Calculated properties

According to HSE06, AgNi2VS4 [#111] (biaxially strained by +2% in the (001) plane, cell otherwise fixed) has a magnetization M of 0.2 μ_B/atom. At the PBEsol+SOC level, TaTiMoPd [#99] (+1.5% shear, axes [100] and [001]) shows a calculated bandgap of 0.0 eV. At the HSE06 level, Mg2HgCdSe4 [#143] shows a theoretical density of 5.063 g/cm^3, an avg. NN distance rNN of 2.604 Å, a cell parameter a of 7.435 Å and a unit cell dimension c of 13.93 Å. At the PBEsol level, Sc3ZrIr2Rh2 [P4mm] shows a N(E) within ~0.2 eV of EF of 0.466 states/eV per atom. At the HSE06 level, Li5Si [#189] (remark: doubtful: it includes the strain energy of another functional's geometry) shows a ΔEf of -0.2 eV per atom. According to PBEsol, VSn2 [P6422] (on the lattice of NbSn2) has a N(E) within ~0.2 eV of EF of 0.709 states/eV per atom, a spin polarization near the Fermi level of 24.49 % and a maximum local spin moment of 0.675 μ_B. At the rMS-RPBEl level, PdPt2PTe [#11] shows a mean atomic volume of 18 A^3/atom. According to r2SCAN, Mn3Cu [Pmmn] (remark: doubtful) has a magnetization M of 0.8 μ_B/atom. According to PBEsol, Pd5Sn2 [#123] has a ΔEf of -0.5 eV per atom. At the SevenNet-l3i5 (machine-learned potential) level, chalcopyrite MgGeP2 shows a mean atomic volume of 23 A^3/atom. At the r2SCAN level, CdSnTe2 [P4/mmm] shows a mean atomic volume of 30 A^3/atom. According to SevenNet-l3i5 (machine-learned potential), enargite-type Cu3PSe4 (under uniaxial strain of +3% in the [100] direction) has a strain-induced change in total energy of 2.445 meV/atom and a uniaxial stress (tension positive) of 1.243 GPa.